We ran B3LYP on triclinic Cd2 N1 O7 Sn4 Zn2 (space group P1) (distant dopant pair) (remark: doubtful: it includes the strain energy of another functional's geometry) and found that its interaction energy of the pair (negative for attraction) is 0.500 eV.